LaAuO2 (space group R-3m) by HSE06 hybrid DFT → theoretical direct gap E$_g$,dir 3.860 eV
Rb$_2$CdZnAs$_2$ (space group P-6m2) by BEEF-vdW → bulk modulus K 24 GPa
MoCoSi (space group P-62m) by HSE06 hybrid DFT (remark: doubtful: the average over energy may be far from the value at the Fermi level itself, and can even change the other way) → electronic DOS in a window of about ±0.2 eV centered on the Fermi energy 0.408 states/eV per atom
SnGeSSe (space group Pmmn) by BEEF-vdW (remark: doubtful: it relaxed to a cell whose proportions differ from the given one's by over 8%) → ΔH$_f$ -0.35 eV/atom